Computed values

SnAsSe₃, atomically thin sheet, uniaxial ΔL/L0 = +2.4% along the in-plane direction orthogonal to a shortest lattice vector by LDA => conduction band minimum below the vacuum level 4.7 eV